DFT results

rev-vdW-DF2 gives the reaction Mo((CH3)3CN)Cl* → MoCl* + (CH3)3CN* on Mo(110) (remark: this method missed its lab check; the saddle is mainly another motion than the bond's breaking) an activation barrier from the adsorbed reactant of 0.60 eV. optB88-vdW//rev-vdW-DF2 gives *RuHF4 → *RuF4 + *H over Ru(0001) (remark: the same calculation in rev-vdW-DF2 missed its lab check; further bonds break past the saddle) an activation barrier from the adsorbed reactant of 0.19 eV.